Simulation summary

hexagonal CdZnTe2 in P63mc | PBE | volumetric mass density 5.465 g/cc | mean nearest-neighbor separation 2.727 Å | cell length a 4.520 Å | lattice parameter c 14.87 Å | ⟨d⟩ from the Te site to its 4 NNs 2.777 Å
orthorhombic Mn2PtPd3Ni6 in Pmm2 | PBE | volumetric mass density 10.44 g/cc | mean nearest-neighbor separation 2.580 Å | cell length a 3.688 Å | b lattice parameter 3.733 Å | lattice parameter c 11.28 Å | ⟨d⟩ from the Mn site to its 12 NNs 2.625 Å
monoclinic Ge5SnN8 in Pm | PBEsol | volumetric mass density 5.366 g/cc | mean nearest-neighbor separation 1.859 Å | cell length a 8.129 Å | b lattice parameter 3.148 Å | lattice parameter c 8.224 Å | conventional-cell β 119.1 deg
cubic PbScO3 in Pm-3m | PBEsol | volumetric mass density 7.268 g/cc | mean nearest-neighbor separation 2.216 Å | cell length a 4.093 Å | ⟨d⟩ from the Sc site to its 6 NNs 2.047 Å